DFT results

* the aqueous cleavage of the B-O bond of B(OH)2-OSi(OH)3 (a cluster model of borosilicate glass) by OH⁻, 4 further explicit waters, etchant at 1 mol/L, associative path: ωB97M-V/SMD//B3LYP-D4 (remark: this method missed its lab check; the change with temperature is unreliable) activation free energy at 80 °C (largest rise from the reactants or any earlier minimum) 40.8 kJ mol⁻¹, log10(k_Eyring/s⁻¹) per bond at 80 °C with 1 mol/L etchant 6.8